PBEsol gives InAl$_{2}$P$_{2}$As (space group Imm2, orthorhombic) (in the GaAl$_{2}$P$_{2}$As lattice) a frequency of the lowest Γ-point optical mode (negative values denote imaginary frequencies) of 64.19 1/cm.